DFT results

Al4V3C6 (space group R-3m, rhombohedral) was studied in SevenNet-l3i5 (machine-learned potential), where its cell volume per atom equals 10.2 Å^3/atom.
TaPd (space group P4/mmm, tetragonal) was studied in SCAN, where its electronic DOS in a window of about ±0.2 eV centered on the Fermi energy equals 0.704 states/eV per atom and its average electron speed at the Fermi level equals 5.613 10⁵ m/s.
Within WC, Ba2Lu2O5 (space group P4/mmm) is found to have a calculated direct band gap of 2.046 eV.
NbWMn4 (space group P-3m1, trigonal) (+3% biaxial strain in the (0001) plane) was studied in DFT-HSE06 (remark: doubtful: the average over energy may be far from the value at the Fermi level itself, and can even change the other way), where its electronic DOS in a window of about ±0.4 eV centered on the Fermi energy equals 0.888 states/eV per atom.